First-principles data

According to r²SCAN, Er4BSe3 (Cmmm) (remark: 4f moments left out) has a net moment of 0.00 μB/atom.
According to r²SCAN, Co₂Ge (Pnma) (remark: the magnetic order is undecided) has a net moment of 0.57 μB/atom.
According to r²SCAN, Sr₂OsH₆ (Fm3̄m) has a net moment of 0.00 μB/atom.
According to r²SCAN, IrCu₂Ga₇ (P4/mnc) has a net moment of 0.00 μB/atom.